DFT results

r2SCAN+D3(BJ) run on PtNb2Se6 (C2/m), -1.6% biaxial strain in the (010) plane finished: atomic volume = 21.4 Å^3/atom
SevenNet-0 (machine-learned potential) run on Hf6CN2 (P-31m, no. 162), -1.5% biaxial strain in the (10-10) plane finished: E(ε) − E(0) = 6.605 meV per atom, mean in-plane stress σ∥ (positive = tensile) = -4.596 GPa
DFT (PBEsol) run on MoWSi4 (P4/nmm), +1% biaxial strain in the (001) plane finished: atomic volume = 13.6 Å^3/atom
LMBJ run on montroydite (HgO) (Pnma), -1.6% biaxial strain in the (010) plane finished: computed min. direct gap = 2.605 eV
r2SCAN meta-GGA run on Ba4TeSI2 (P-1, no. 2) finished: atomic volume = 40.2 Å^3/atom
optB86b-vdW run on ordered VSnS3.5Se0.5 (P3m1, no. 156), on the lattice of Nb2Sn2S7Se finished: maximum spin magnetic moment on a single atom = 1.148 μB
DFT (PBEsol) run on α-quartz GeO2 (P3121), +1.5% uniaxial strain along [1-100] (remark: doubtful: two programs disagree under PBEsol) finished: reciprocal of the direction-averaged inverse hole effective mass = 5.895 mₑ
DFT (PBEsol) run on Zr2FeIr2CoAl2 (P-4m2, no. 115), +1.5% uniaxial strain along [001] finished: density of electronic states g(E) within roughly 0.2 eV on either side of the Fermi level = 0.316 states/eV per atom, spin polarization P close to the Fermi level = -5.99 %, maximum spin magnetic moment on a single atom = 0.946 μB, E(ε) − E(0) = 1.431 meV per atom, uniaxial tensile stress (negative in compression) = 2.271 GPa
r2SCAN+rVV10 run on AgNi3Cu2 (P-3m1, no. 164), on the lattice of CoNi3Cu2 finished: magnetic moment per atom = 0.20 Bohr magnetons per atom
EAM (force field) run on FeCo9Ni2 (P3m1, no. 156) finished: atomic volume = 11.1 Å^3/atom
PBEsol+SOC run on Fe3Al (Fm-3m), +1.5% uniaxial strain along [110] finished: density of electronic states g(E) within roughly 0.2 eV on either side of the Fermi level = 0.890 states/eV per atom, maximum spin magnetic moment on a single atom = 2.316 μB, largest magnitude of the atomic orbital moment μL = 0.062 μB; vs measured: unstrained Fe3Al (D03, Fm-3m): ordered moment = 1.46 μB (for Fe, Fe1 site)
r2SCAN meta-GGA run on Fe5Co6Pb (Immm, no. 71) finished: atomic volume = 12.4 Å^3/atom